## wurtzite gallium mononitride, Beᵢ diffusion, path: the lowest for long-range travel within one plane, charge +2
r²SCAN results
remark: a rival form or path lies close; not checked against measurements
diffusion barrier at -1.5% volume change under isotropic (hydrostatic) strain: 0.808 eV
diffusion barrier at +1.5% volume change under isotropic (hydrostatic) strain: 0.827 eV
diffusion barrier at -2% equibiaxial strain in the (001) plane: 0.791 eV
diffusion barrier at +2% equibiaxial strain in the (001) plane: 0.870 eV
lowest migration barrier over all orientations with uniaxial stress along [100] giving -1% strain: 0.808 eV
lowest migration barrier over all orientations with uniaxial stress along [100] giving +1% strain: 0.824 eV

## elementary step RuH(PF₂)* + * → Ru(PF₂)* + H* on Ru(0001)
rev-vdW-DF2 results
remark: this method missed its lab check
forward barrier Ea,fwd, referenced to the adsorbed reactant: 0.11 eV

## CH₃CCH_ads on molybdenum (111)
rev-vdW-DF2 results
ΔZPE of adsorption: -0.01 eV
q_Bader(ads): -1.37 e
work function change upon adsorption at one adsorbate per 1.2 nm²: -0.33 eV
maximum harmonic vibrational wavenumber of the adsorbate: 2964 cm-1

## adsorbed Mo cluster of 5 atoms on alpha-cristobalite SiO₂ (101) having 4.9 Si-H sites per nm²
r2SCAN+rVV10 results
remark: this method missed its lab check; reactions weren't searched for, so a lower one may exist
energy of the configuration with broken surface bonds relative to the lowest-energy intact one: -1.89 eV

## AlCl₃ bound to hydroxylated monoclinic HfO₂(001), areal density of bridging OH 7.6/nm², adsorbed as the whole molecule, 0.95 per square nanometre
r2SCAN+rVV10 results
remark: at best metastable, as a reacted form is lower in r2SCAN+rVV10
d_min(Cl_ads-Hf_surf): 2.89 angstrom
d_min(Al_ads-O_surf): 1.76 angstrom
shortest donor-H-to-acceptor distance in O-H···Cl hydrogen bonds from the surface: 2.15 angstrom
largest change in aluminum-chlorine bond length on adsorption: 0.115 angstrom

## hydrogenation of the surface acac ligand to Hacac* by H₂O₂*, leaving OOH*, on Rh(111), Hacac: acetylacetone (enol), acac: acetylacetonate
harmonic transition-state theory on r2SCAN+rVV10//rev-vdW-DF2 results
remark: the same calculation in rev-vdW-DF2 missed its lab check on barriers; a bond is so stretched that an adsorbate may be little more than its pieces; the path may rise further; only an estimate, as no saddle converged; the slab's lower magnetic state isn't used
log10 kb (s⁻¹ per site, unit coverages) at 300 °C: 11.8

## electron-attachment-induced fragmentation of vapor-phase CHFBrI into CHFI⁻ and neutral Br
CCSD(T)//ωB97X-D3(BJ) results
remark: not checked against measurements
thermochemical onset at 0 K: 1.14 eV

## gas-phase reaction [Cu(Me-amd)]2 → 2 Cu(Me-amd), Me-amd: N,N'-dimethylacetamidinato
a collision-limit estimate on PBE0-D3(BJ) results
remark: not checked against measurements
log10(k∞,max/s⁻¹) at 200 °C: -24.0
log10(k∞,max/s⁻¹) at 300 °C: -16.1
log10(k∞,max/s⁻¹) at 400 °C: -10.5

## diamond cubic elemental silicon, defect pair of a substitutional Au atom and H at an interstitial site, charge 0, spin 1, about Cs symmetry, nucleus: Au with 1 H at 1.71 Å and 4 Si at 2.36 to 2.55 Å, part of the defect and with the most spin
PBEsol on HSE06 geometries results
remark: the ground state is unsure
local spin population from Voronoi analysis: 0.257 electrons

## gas-phase reaction PH2(OMe) → PH + MeOH
PBE0-D3(BJ) results
remark: not checked against measurements
298 K reaction enthalpy: 213.8 kJ mol⁻¹
reaction entropy at 298 K and 1 bar: 152 J/(mol K)

## amorphous In-Ga-Zn oxide (In:Ga:Zn = 5:1:6), In atom (bonded to 6 O; 2.70 Å from the defect) at an O vacancy holding two H (charge +2; as one H on metal and a hydroxyl; the missing O was bonded to 1 In, 1 Ga and 1 Zn; nearest metals Zn at 1.7 Å, Ga at 2.0 Å, In at 2.8 Å, Zn at 3.3 Å and Zn at 3.3 Å)
LAK on r2SCAN geometries results
remark: such values missed their lab check, which had only other elements; a learned potential made the glass
C_Q (e²qQ/h) of ¹¹⁵In: -149 MHz

## fifth transition state in the aqueous cleavage of the Si-N bond of Si(NH2)2-NH in the ring Si(NH2)2NH(SiH2NH) (a cluster model of silicon nitride) by water (helped by H3PO4), 3 further explicit waters, etchant at 1 mol/L, associative path; at this point: Si-O breaks
ωB97M-V/SMD//B3LYP-D4 results
Wiberg bond index (WBI) for the Si-N bond to the departing group: 0.44
IAO partial charge of the central Si: 1.76 e
leaving N atom charge (IAO): -0.96 e

## ZnF₂(110) facet, reaction Zn* + 2 F* + 2 Al(CH3)3(g) → Zn vacancy + Zn(CH3)2(g) + 2 AlF(CH3)2(g) at a top Zn atom (originally bonded to 5 F), A = 1.65 nm² per surface cell
r2SCAN+rVV10 results
remark: this method missed its lab check on which materials etch
overall reaction energy per removed atom: 1.49 eV

## Ta in place of one Al atom 4.7 Å below the Al-terminated θ-CuAl2(001) surface
RPBE on rescaled rev-vdW-DF2 geometries results
remark: the same calculation in rev-vdW-DF2 missed its lab check on pure metals
reaction energy ΔE for host + Ta(s) → Ta-substituted host + Al(s): 0.44 eV

## gas-phase SiH₂Cl₂ activation by Co(CH₂CHCH₂)(CO)₂ through oxidative addition to yield Co(CH₂CHCH₂)(SiH₂Cl)Cl(CO)₂
ωB97X-D3(BJ) results
entropy of activation at 298 K and 1 bar (singlet pathway, from separated reactants): -191.6 J/(mol K)
ZPE(TS) − ΣZPE(isolated reactants) for the singlet path: 5.8 kJ mol⁻¹

## HF-aided reaction of Si(NH₂)₂(OH)-NHSiH₃ (SiN cluster model) with liquid water to break the Si-N bond, microsolvated by 3 extra waters, 1 mol/L etchant, associative route
ωB97M-V/C-PCM//B3LYP-D4 results
remark: this method missed its lab check; probably overstates the barrier, as another protonated group would leave first; ωB97M-V's Si-N barriers are far below those from measured etch rates
Δ‡G at 25 °C (greatest increase from the reactants or any preceding local minimum, counting those off the path): 58.6 kJ mol⁻¹
per-bond log10 TST rate (rate in s⁻¹) for 1 M etchant at T = 25 °C: 2.5

## O vacancy decorated with 2 H atoms near the amorphous HfO₂/amorphous In₃GaZn₂O₈ interface, a-In₃GaZn₂O₈ side of interface 1, d = 6.4 Å
HSE results
remark: one site in one model; shallow levels aren't counted; the passivant doesn't stay bonded at the defect
stable charge q between the valence and conduction band edges of a-In₃GaZn₂O₈: 4 e

## the reaction MoI* + H* → Mo* + HI* on Mo/N-terminated β-Mo2N(001)
harmonic transition-state theory on optB88-vdW//rev-vdW-DF2 results
remark: the same calculation in rev-vdW-DF2 missed its lab check on barriers; only an estimate, as no saddle converged
log10 of the forward rate constant in s⁻¹ at 200 °C, per site at unit coverages: -11.0
log10 of the forward rate constant in s⁻¹ at 300 °C, per site at unit coverages: -6.8
log10 of the forward rate constant in s⁻¹ at 400 °C, per site at unit coverages: -3.8
log10 kb (s⁻¹ per site, unit coverages) at 300 °C: 11.5

## the gas-phase reaction Al(hfac)(CH3)2 → Al(hfac)(CH3) + CH3, hfac: hexafluoroacetylacetonate
a collision-limit estimate on CCSD(T)//PBE0-D3(BJ) with Lindemann falloff results
remark: not checked against measurements
log10 of the upper limit to the rate constant in s⁻¹ at 300 °C in 100 Pa of N₂: -4.5

## Ga (space group Cmcm), r2SCAN structure, axes a < c < b
HSE06 + Boltzmann transport with a constant relaxation time results
remark: the same calculation in r2SCAN missed its lab check on Hall coefficients for a constant mean free path; the lattice has imaginary phonons at 295 K in one or more functionals; the mean Hall coefficient's sign depends on the scattering that is assumed
ordinary RH (B ∥ a, B → 0, 295 K): 0.018 ×10⁻¹⁰ m³/C
ordinary low-field Hall coefficient RH for B ∥ b at 295 K (negative for electrons): 0.204 ×10⁻¹⁰ m³/C
295 K low-field ordinary Hall coefficient (B along c, electrons negative, holes positive): 0.037 ×10⁻¹⁰ m³/C
ordinary ⟨RH⟩ (295 K, B → 0, orientation average): 0.086 ×10⁻¹⁰ m³/C

## interstitial H near the interface of Si3N4 on Si(111), 3.3 Å into the amorphous Si3N4 from interface 1, bonded to 1 N at charge +1, bonded to 1 Si at charge -1
TASK results
remark: one site in one model; shallow levels aren't counted
stable defect charge at EF − EV = 0, with EV that of Si: 1 e
q at EF = E_CBM of Si: -1 e

## perovskite-type SrTiO₃ in which hafnium replaces 1 of the titanium atoms in 4 formula units, epitaxial (111) film, -2% in-plane biaxial strain, P1 symmetry
r2SCAN+rVV10 results
remark: not checked against measurements; for one orientation of the dopants
normalised weight w_O at the valence band edge: 0.97
Ti-projected weight of the conduction band edge: 0.95

## neutral Na atom interacting with a neutral Cl atom in vacuum, lowest-energy electronic solution found, vs. two non-interacting atoms
scalar-relativistic Hartree-Fock results
remark: not checked against measurements
E_int at R = 0.9 Å: 70.35 eV
E_int at R = 1 Å: 48.36 eV
E_int at R = 1.1 Å: 34.45 eV
E_int at R = 1.2 Å: 24.87 eV
E_int at R = 1.3 Å: 17.48 eV
E_int at R = 1.4 Å: 11.57 eV

## interstitial H inside the layer in free-standing monolayer 2H-WS2
r2SCAN+rVV10 results
remark: the same atoms are lower as another defect; such values missed their lab check
transition level ε(1+/0) measured from the VBM: 1.36 eV
transition level ε(1+/0) measured down from the CBM: 0.62 eV
ε(+1/0) vs. vacuum: -4.59 eV

## a polycrystalline fcc Al interconnect line with no liner, trench twice as deep as wide, 295 K, diffuse walls, grains as long as the conductor is wide
r2SCAN + a Boltzmann-Landauer line model results
remark: not checked against measurements; some of the line model's inputs missed their lab checks
resistivity from phonon scattering: 2.15 μΩ cm
resistivity added by wall scattering (10 nm wide trench): 3.87 μΩ cm
resistivity added by wall scattering (20 nm wide trench): 1.92 μΩ cm
resistivity added by grain-boundary scattering (10 nm wide trench): 3.88 μΩ cm
resistivity added by grain-boundary scattering (20 nm wide trench): 1.94 μΩ cm

## near-interface O vacancy in Si₄O₅N₂/Si(001), 0.3 Å into the amorphous Si4O5N2 from interface 1, total charge 0, reaction: Si-Si + H2O → Si-OH + H-Si
HSE results
remark: one path at one site in one model; an end point may not be fully relaxed; the path dips below its start; not checked against measurements
initial-state energy relative to the isolated neutral site and gas-phase H₂O: 1.24 eV

## iridium (space group Fm3̄m), lanthanum on the iridium sublattice at the γus configuration for (111) slip by 1/6[112̄]
r²SCAN results
remark: not checked against measurements
ΔE_seg (site adjacent to the fault plane, nearest position, negative = segregation favored): -0.801 eV
change in fault energy per 1% of sites, estimated for a dilute random solid solution: -47.6 mJ/m²

## cation-terminated In₀.₅Ga₀.₅As(001)/Al₂O₃ heterostructure, O atom (bonded to 3 Al at 1.80 to 1.96 Å; 2.7 Å from the defect's centre; 2.6 Å into the amorphous Al2O3 from the interface) at an O vacancy (charge +2; 3.3 Å into the amorphous Al2O3 from the interface) in a stack
HSE06 ΔSCF results
remark: atoms' shifts narrowly missed their lab check; one small model of the interface; the alloy is an ordered stand-in
ΔBE(O 1s) vs. the interior mean of defect-free amorphous Al₂O₃: 0.22 eV

## SiGe (F-43m) with Sn on 3.12% of the Ge sites (7.3×10²⁰ cm⁻³), ordered alloy, periodic array of neutral dopants, at the undoped r2SCAN lattice, no spin-orbit coupling
TASK on r2SCAN geometries results
remark: not checked against measurements
electron–dopant scattering potential (rms matrix element × cell volume) for states 0.57 Å⁻¹ apart and 0.04 eV from the band edge: 14 eV Å³

## H interstitial in amorphous In-Ga-Zn-O (In:Ga:Zn = 1:2:1), number of atoms: 171, sample index: 5
DD-PBE0 results
remark: a learned potential made the glass; the activation energy is too high, to judge by measurements; the highest saddle's energy is only estimated
percolation threshold energy for long-range hopping above the most stable site, charge state +1: 1.18 eV

## the gas-phase dissociative ionization e⁻ + GaCl2(OH) → GaCl(OH) + Cl⁺ + 2 e⁻
PBE0-D3(BJ)//ωB97X-D3(BJ) results
remark: not checked against measurements
thermochemical onset at 0 K: 17.10 eV

## CH₂CC on a ScSi(010) surface terminated by both Sc and Si atoms (indexed with c < a < b)
rev-vdW-DF2 results
d_min(C–Si), adsorbate C to surface Si: 1.91 angstrom
d_min(C–Sc), adsorbate C to surface Sc: 2.26 angstrom
longest carbon-carbon bond length in the adsorbate: 1.40 angstrom
intra-adsorbate C–H bond length: 1.10 angstrom